Q: What does G0W0@ωB97X-D3(BJ)//ωB97X-D3(BJ) give for gaseous Hf(NEtMe)4 (name: tetrakis(ethylmethylamido)hafnium (TEMAH)) (remark: not checked against measurements)?
A: The electron binding energy of occupied level 13, numbered downward from the highest with degenerate levels taken together is 14.9 eV, the electron binding energy of occupied level 14, numbered downward from the highest with degenerate levels taken together is 15.3 eV, the electron binding energy of occupied level 15, numbered downward from the highest with degenerate levels taken together is 15.7 eV, the electron binding energy of occupied level 16, numbered downward from the highest with degenerate levels taken together is 16.0 eV, the electron binding energy of occupied level 17, numbered downward from the highest with degenerate levels taken together is 18.9 eV and the electron binding energy of occupied level 18, numbered downward from the highest with degenerate levels taken together is 21.2 eV.

Q: What does G0W0@ωB97X-D3(BJ)//ωB97X-D3(BJ) give for gaseous mmp (name: 1-methoxy-2-methyl-2-propoxyl radical) (remark: not checked against measurements)?
A: The electron binding energy of occupied level 13, numbered downward from the highest with degenerate levels taken together is 14.1 eV, the electron binding energy of occupied level 14, numbered downward from the highest with degenerate levels taken together is 14.8 eV, the electron binding energy of occupied level 15, numbered downward from the highest with degenerate levels taken together is 15.0 eV, the electron binding energy of occupied level 16, numbered downward from the highest with degenerate levels taken together is 15.0 eV, the electron binding energy of occupied level 17, numbered downward from the highest with degenerate levels taken together is 15.5 eV and the electron binding energy of occupied level 18, numbered downward from the highest with degenerate levels taken together is 16.3 eV.

Q: What does G0W0@ωB97X-D3(BJ)//ωB97X-D3(BJ) give for gaseous SiBr(NMe2)3 (name: bromotris(dimethylamino)silane) (remark: not checked against measurements)?
A: The electron binding energy of occupied level 13, numbered downward from the highest with degenerate levels taken together is 20.4 eV, the electron binding energy of occupied level 14, numbered downward from the highest with degenerate levels taken together is 21.2 eV, the electron binding energy of occupied level 15, numbered downward from the highest with degenerate levels taken together is 23.0 eV, the electron binding energy of occupied level 16, numbered downward from the highest with degenerate levels taken together is 23.2 eV, the electron binding energy of occupied level 17, numbered downward from the highest with degenerate levels taken together is 27.6 eV and the electron binding energy of occupied level 18, numbered downward from the highest with degenerate levels taken together is 28.2 eV.

Task: estimate the G0W0@ωB97X-D3(BJ)//ωB97X-D3(BJ) result for gaseous SiF2(NH2) (name: amidodifluorosilicon) (remark: not checked against measurements).
Answer: electron binding energy of occupied level 13, numbered downward from the highest with degenerate levels taken together 27.8 eV and electron binding energy of occupied level 14, numbered downward from the highest with degenerate levels taken together 37.3 eV

Q: What does G0W0@ωB97X-D3(BJ)//ωB97X-D3(BJ) give for gaseous La(vinyl)3 (name: trivinyllanthanum) (remark: not checked against measurements)?
A: The electron binding energy of occupied level 13, numbered downward from the highest with degenerate levels taken together is 25.8 eV.

Task: estimate the G0W0@ωB97X-D3(BJ)//ωB97X-D3(BJ) result for gaseous Si(NMe2)2(OiPr) (name: bis(dimethylamido)(isopropoxo)silicon) (remark: not checked against measurements).
Answer: electron binding energy of occupied level 13, numbered downward from the highest with degenerate levels taken together 15.3 eV, electron binding energy of occupied level 14, numbered downward from the highest with degenerate levels taken together 15.5 eV, electron binding energy of occupied level 15, numbered downward from the highest with degenerate levels taken together 16.1 eV, electron binding energy of occupied level 16, numbered downward from the highest with degenerate levels taken together 16.4 eV, electron binding energy of occupied level 17, numbered downward from the highest with degenerate levels taken together 17.4 eV and electron binding energy of occupied level 18, numbered downward from the highest with degenerate levels taken together 19.4 eV

Q: What does G0W0@ωB97X-D3(BJ)//ωB97X-D3(BJ) give for gaseous Mo(O)MeCl (name: chloro(methyl)oxomolybdenum) (remark: not checked against measurements)?
A: The electron binding energy of occupied level 13, numbered downward from the highest with degenerate levels taken together is 14.6 eV, the electron binding energy of occupied level 14, numbered downward from the highest with degenerate levels taken together is 14.7 eV, the electron binding energy of occupied level 15, numbered downward from the highest with degenerate levels taken together is 22.2 eV, the electron binding energy of occupied level 16, numbered downward from the highest with degenerate levels taken together is 24.5 eV and the electron binding energy of occupied level 17, numbered downward from the highest with degenerate levels taken together is 28.4 eV.

Task: estimate the G0W0@ωB97X-D3(BJ)//ωB97X-D3(BJ) result for gaseous MoO(acac)2 (name: bis(acetylacetonato)oxomolybdenum) (remark: not checked against measurements).
Answer: electron binding energy of occupied level 13, numbered downward from the highest with degenerate levels taken together 13.2 eV, electron binding energy of occupied level 14, numbered downward from the highest with degenerate levels taken together 13.4 eV, electron binding energy of occupied level 15, numbered downward from the highest with degenerate levels taken together 13.7 eV, electron binding energy of occupied level 16, numbered downward from the highest with degenerate levels taken together 13.8 eV, electron binding energy of occupied level 17, numbered downward from the highest with degenerate levels taken together 14.3 eV and electron binding energy of occupied level 18, numbered downward from the highest with degenerate levels taken together 14.4 eV